## bridged organosilica glass (SiCOH) with 25% CH<sub>2</sub> and 75% O bridges (simulated as Si<sub>32</sub>C<sub>16</sub>O<sub>48</sub>H<sub>32</sub>), reaction Si-C + H2O → Si-OH + H-C of one molecule with one Si-C bond, at one 1.87 Å bond picked for a low product, with the attacked Si bonded to 2 O and 2 C, and the leaving C to 2 H and 2 Si at angles of 107°, 111° and 116° to the bond
r²SCAN+rVV10 results
remark: not checked against measurements; the glass is a bond-switching model
reactant complex energy with respect to the isolated molecule and the empty glass: -0.52 eV

## porous OSG (SiCOH) network of composition Si<sub>27</sub>C<sub>18</sub>O<sub>45</sub>H<sub>54</sub> with three Si atoms for every two methyl groups, reaction Si-CH3 + H2 → Si-H + CH4 of one molecule with one Si-CH3 bond, at one 1.84 Å bond picked for a low transition state, with the attacked Si bonded to 3 O and 1 C, and the leaving C to 3 H and 1 Si at angles of 109°, 111° and 112° to the bond
r²SCAN on r²SCAN+rVV10 geometries results
remark: not checked against measurements; the glass is a bond-switching model
reactant complex energy with respect to the isolated molecule and the empty glass: -0.01 eV

## amorphous SiOCN with 11 at.% H (Si<sub>40</sub>O<sub>40</sub>N<sub>18</sub>C<sub>10</sub>H<sub>14</sub> model), reaction Si-O + H2O → Si-OH + H-O of one molecule with one Si-O bond, at one 1.65 Å bond picked for a low transition state, with the attacked Si bonded to 2 O and 2 N, and the leaving O to 2 Si at an angle of 134° to the bond
r²SCAN on r²SCAN+rVV10 geometries results
remark: not checked against measurements; the glass is a bond-switching model
reactant complex energy with respect to the isolated molecule and the empty glass: -0.46 eV

## organosilicate glass (SiCOH) with one methyl group to three Si (modelled as Si30C10O55H30), reaction Si-CH3 + NH3 → Si-NH2 + CH4 of one molecule with one Si-CH3 bond, at one 1.83 Å bond picked for a low transition state, with the attacked Si bonded to 3 O and 1 C, and the leaving C to 3 H and 1 Si at angles of 110°, 111° and 112° to the bond
r²SCAN+rVV10 results
remark: not checked against measurements; the glass is a bond-switching model
reactant complex energy with respect to the isolated molecule and the empty glass: 0.06 eV

## BPSG (Si<sub>28</sub>B<sub>6</sub>P<sub>4</sub>O<sub>75</sub> model, Si:B:P = 14:3:2), reaction B-O + H2O → B-OH + H-O of one molecule with one B-O bond, at one 1.37 Å bond picked for a low transition state, with the attacked B bonded to 3 O, and the leaving O to 1 B and 1 Si at an angle of 123° to the bond
r²SCAN on r²SCAN+rVV10 geometries results
remark: not checked against measurements; the glass is a bond-switching model
reactant complex energy with respect to the isolated molecule and the empty glass: -0.52 eV

## vitreous CaMgSi<sub>2</sub>O<sub>6</sub>, reaction Mg-O + H2O → Mg-OH + H-O of one molecule with one Mg-O bond, at one 1.97 Å bond picked as typical, with the attacked Mg bonded to 6 O, and the leaving O to 1 Si, 1 Mg and 1 Ca at angles of 101° and 129° to the bond
r²SCAN+rVV10 results
remark: not checked against measurements; a learned potential made the glass; other bonds change too; the search is unsure in glasses with a metal
reactant complex energy with respect to the isolated molecule and the empty glass: -1.07 eV

## vitreous Si<sub>2</sub>N<sub>2</sub>O, reaction Si-O + HF → Si-F + H-O of one molecule with one Si-O bond, at one 1.64 Å bond picked as typical, with the attacked Si bonded to 1 O and 3 N, and the leaving O to 2 Si at an angle of 114° to the bond
PBE0-D3(BJ) on r²SCAN+rVV10 geometries results
remark: not checked against measurements; a learned potential made the glass
reactant complex energy with respect to the isolated molecule and the empty glass: -0.02 eV

## FSG (SiOF) with 7 at.% F (modeled as Si<sub>36</sub>F<sub>8</sub>O<sub>68</sub>), reaction Si-O + H2O → Si-OH + H-O of one molecule with one Si-O bond, at one 1.63 Å bond picked for a low transition state and for a low product, with the attacked Si bonded to 4 O, and the leaving O to 2 Si at an angle of 123° to the bond
r²SCAN+rVV10 results
remark: not checked against measurements; the glass is a bond-switching model
reactant complex energy with respect to the isolated molecule and the empty glass: -0.42 eV

## amorphous hydrogenated silicon carbonitride (a-SiCN:H) containing 39 at.% hydrogen (Si<sub>36</sub>N<sub>22</sub>C<sub>28</sub>H<sub>54</sub> model), reaction Si-H + HCl → Si-Cl + H2 of one molecule with one Si-H bond, at one 1.49 Å bond picked for a low transition state, with the attacked Si bonded to 1 H, 1 N and 2 C, and the leaving H to 1 Si
r²SCAN+rVV10 results
remark: not checked against measurements; the glass is a bond-switching model
reactant complex energy with respect to the isolated molecule and the empty glass: -0.39 eV

## amorphous SiO<sub>2</sub> with one OH group per six Si atoms (Si<sub>36</sub>O<sub>75</sub>H<sub>6</sub> model), reaction Si-OH + HCl → Si-Cl + H2O of one molecule with one Si-OH bond, at one 1.62 Å bond picked for a low transition state, with the attacked Si bonded to 4 O, and the leaving O to 1 H and 1 Si at an angle of 118° to the bond
PBE0-D3(BJ) on r²SCAN+rVV10 geometries results
remark: not checked against measurements; the glass is a bond-switching model
reactant complex energy with respect to the isolated molecule and the empty glass: -0.54 eV